Simulation summary

When the indium gallium cadmium oxide InGaCdO$_{4}$ (R3m) is calculated with GGA-PBEsol (remark: doubtful), the static dielectric constant is 11.9.
When Ga2AlP3 (Imm2) (+2.25% shear strain between [001] and [100]) is calculated with GGA-PBE, the static dielectric constant is 12.0.
When nitratine (NaNO$_{3}$) (R$\bar{3}$c) (-1.2% biaxial strain parallel to (0001)) is calculated with GGA-PBEsol, the static dielectric constant is 5.6. Measurements on unstrained NaNO3 (R-3c) find a static permittivity of 5.18 (static or low frequency).
We ran GGA-PBEsol on GaAlN2 (R-3m) and found that its static dielectric constant is 30.1.
We ran GGA-PBE on the yttrium scandium indium nitride YScInN$_{3}$ (P3m1) and found that its static dielectric constant is 51.9.
We ran GGA-PBEsol on elpasolite Cs$_{2}$LiYCl$_{6}$ (Fm$\bar{3}$m) and found that its static dielectric constant is 10.0.
We ran GGA-PBE on calcite LuBO$_{3}$ and found that its static dielectric constant is 12.3.
When Mo$_{2}$S$_{3}$Se (P3m1) (-0.5% [11$\bar{2}$0] uniaxial strain) is calculated with PBE+D3(BJ), the static dielectric constant is 13.5.